Crystal, System, Functional, Remark, Segregation energy from a substitutional site in bulk Mo (negative if bound) [eV]
copper at the Σ17 (530)[001] symmetric tilt boundary of bcc Mo, "replacing the least crowded molybdenum atom, one solute atom for every 0.87 nm²", r2SCAN, this method missed its lab check, -0.25